Computed values

Q: What does SevenNet-0 (machine-learned potential) give for ZrTiGaC in Pm (periodic 1/1 multilayer)?
A: The K0 is 124 GPa.

Task: estimate the Stillinger-Weber (force field) result for wurtzite mercury telluride.
Answer: K0 42 GPa
Experiment gives HgTe (F-43m) a bulk modulus of 47.59 GPa.